Calculated properties

* InP (indium(III) phosphide) (No. 216), Shockley partial with its Burgers vector at 90° to the dislocation line, Burgers vector 1/6⟨112⟩, line along ⟨110⟩, glide plane (111), core structure: glide set, with the double-period reconstruction, dipole array with cores 20 Å apart: r²SCAN (remark: not checked against measurements) E_c at r_0 = b, In/P core average 0.187 eV/Å, total energy per unit length of dislocation line, E_core + E_el + E_SF, In/P core average 0.484 eV/Å, Kb²/4π 0.140 eV/Å, mean dislocation formation volume per unit length for the In and P cores -0.1 Å³/Å
* GaAs (F-43m), Frank partial of interstitial type, Burgers vector 1/3⟨111⟩, line along ⟨110⟩, fault plane (111), core structure: 5/7 ring, with every atom fourfold, dipole array with cores 20 Å apart: r²SCAN (remark: not checked against measurements; the cell has little or no gap, so it may not be converged) E_c at r_0 = b, As/Ga core average 0.826 eV/Å, total energy per unit length of dislocation line, E_core + E_el + E_SF, As/Ga core average 1.063 eV/Å
* AlAs (aluminum arsenide) (No. 216), vacancy Frank partial, b = 1/3⟨111⟩, ξ = ⟨110⟩, SF plane (111), best core geometry from the search, dipole configuration under periodic boundary conditions, core spacing 17 Å: r²SCAN (remark: not checked against measurements; a split core, whose energy depends on the cell) E_c at r_0 = b, Al/As core average 0.869 eV/Å, total energy per unit length of dislocation line, E_core + E_el + E_SF, Al/As core average 1.066 eV/Å
* Mo (molybdenum) (No. 229), 90° (edge) 1/2⟨111⟩ dislocation, slip vector 1/2⟨111⟩ on (110), line sense along ⟨112⟩, dipole configuration with 24 Å between the two cores: GGA-PBEsol (remark: not checked against measurements) E_core (r_c = b) 0.587 eV/Å, dislocation energy per unit length, including core and elastic contributions 1.648 eV/Å, Kb²/4π 0.646 eV/Å, ΔV/L of the dislocation 2.7 Å³/Å
* InAs (indium(III) arsenide) (No. 216), perfect dislocation with an angle of 60° between Burgers vector and line direction, Burgers vector 1/2⟨110⟩, line along ⟨110⟩, glide plane (111), core structure: glide set, with a 5/7 ring and a single period, dipole array with cores 21 Å apart: r²SCAN (remark: not checked against measurements; the cell has little or no gap, so it may not be converged) E_c at r_0 = b, As/In core average 0.237 eV/Å, dislocation line energy (core + elastic), average of the As and In cores 0.726 eV/Å
* GaN (gallium(III) nitride) (No. 186), perfect a-type screw dislocation in the basal plane, Burgers vector 1/3⟨11-20⟩, line along ⟨11-20⟩, core structure: shuffle set, in the middle of a six-membered ring, dipole array with cores 16 Å apart: r²SCAN (remark: not checked against measurements) E_core (r_c = b) 0.797 eV/Å, dislocation energy per unit length, including core and elastic contributions 1.354 eV/Å, Kb²/4π 0.536 eV/Å, ΔV/L of the dislocation 0.7 Å³/Å
* BAs (boron arsenide) (No. 216), vacancy Frank partial, b = 1/3⟨111⟩, ξ = ⟨110⟩, SF plane (111), best core geometry from the search, dipole configuration under periodic boundary conditions, core spacing 14 Å: r²SCAN (remark: not checked against measurements; a split core, whose energy depends on the cell) E_c at r_0 = b, As/B core average 1.143 eV/Å, total energy per unit length of dislocation line, E_core + E_el + E_SF, As/B core average 1.545 eV/Å
* CdTe (cadmium telluride) (No. 216), perfect dislocation with an angle of 60° between Burgers vector and line direction, Burgers vector b = 1/2⟨110⟩, ξ = ⟨110⟩, glide on (111), lowest-energy core configuration among those tried, dipole supercell, d_core–core = 22 Å: r²SCAN (remark: not checked against measurements; a split core, whose energy depends on the cell; depends a little on where the elastic correction puts the line) E_c at r_0 = b, Cd/Te core average 0.240 eV/Å
* ZnTe (F-43m), 90° Shockley partial, Burgers vector 1/6⟨112⟩, line along ⟨110⟩, glide plane (111), lowest core structure found, dipole array with cores 20 Å apart: r²SCAN (remark: not checked against measurements; the cell has little or no gap, so it may not be converged) E_c at r_0 = b, Te/Zn core average 0.194 eV/Å, total energy per unit length of dislocation line, E_core + E_el + E_SF, Te/Zn core average 0.433 eV/Å
* Ge (germanium) (No. 227), Lomer dislocation, Burgers vector 1/2⟨110⟩, line along ⟨110⟩, glide plane (001), core structure: 5/7 ring, dipole array with cores 20 Å apart: r²SCAN (remark: not checked against measurements; the cell has little or no gap, so it may not be converged; depends a little on where the elastic correction puts the line; the crystal between the cell's cores is strongly sheared) E_core (r_c = b) 0.089 eV/Å
* GaP (gallium(III) phosphide) (No. 216), Lomer dislocation, Burgers vector 1/2⟨110⟩, line along ⟨110⟩, glide plane (001), core structure: 5/7 ring, dipole array with cores 19 Å apart: r²SCAN (remark: not checked against measurements; depends a little on where the elastic correction puts the line; the crystal between the cell's cores is strongly sheared) E_c at r_0 = b, Ga/P core average 0.278 eV/Å
* GaSb (gallium antimonide) (No. 216), Shockley partial with its Burgers vector at 30° to the dislocation line, Burgers vector 1/6⟨112⟩, line along ⟨110⟩, glide plane (111), core structure: Ga core: glide set, with its core atoms paired along the line; Sb core: glide set, unreconstructed, dipole array with cores 21 Å apart: r²SCAN (remark: not checked against measurements; the cell has little or no gap, so it may not be converged) E_c at r_0 = b, Ga/Sb core average 0.136 eV/Å, total energy per unit length of dislocation line, E_core + E_el + E_SF, Ga/Sb core average 0.364 eV/Å
* Ru (ruthenium metal) (No. 194), prismatic edge ⟨a⟩ dislocation, Burgers vector b = 1/3⟨11-20⟩, ξ ∥ [0001], glide plane (1-100), periodic dipole array, core–core distance 21 Å: GGA-PBEsol (remark: not checked against measurements; includes a splitting whose width the cell sets) E_core (r_c = b) 0.561 eV/Å
* ZnSe (zinc(II) selenide) (No. 216), perfect dislocation with an angle of 60° between Burgers vector and line direction, Burgers vector b = 1/2⟨110⟩, ξ = ⟨110⟩, glide on (111), lowest-energy core configuration among those tried, dipole supercell, d_core–core = 19 Å: r²SCAN (remark: not checked against measurements; the cell has little or no gap, so it may not be converged; a split core, whose energy depends on the cell; depends a little on where the elastic correction puts the line) E_c at r_0 = b, Se/Zn core average 0.318 eV/Å
* SiC (silicon carbide) (No. 216), Shockley partial with its Burgers vector at 90° to the dislocation line, Burgers vector 1/6⟨112⟩, line along ⟨110⟩, glide plane (111), core structure: glide set, with the single-period reconstruction, dipole array with cores 15 Å apart: r²SCAN (remark: not checked against measurements) E_c at r_0 = b, C/Si core average 0.637 eV/Å, total energy per unit length of dislocation line, E_core + E_el + E_SF, C/Si core average 1.420 eV/Å, Kb²/4π 0.378 eV/Å, mean dislocation formation volume per unit length for the C and Si cores 0.4 Å³/Å
* Hf (hafnium) (No. 194), basal edge dislocation with b = 1/3⟨11-20⟩, Burgers vector b = 1/3⟨11-20⟩, dislocation line ∥ ⟨1-100⟩, glide plane (0001), periodic dipole array, core–core distance 27 Å: GGA-PBEsol (remark: not checked against measurements; includes a splitting whose width the cell sets) E_core (r_c = b) 0.304 eV/Å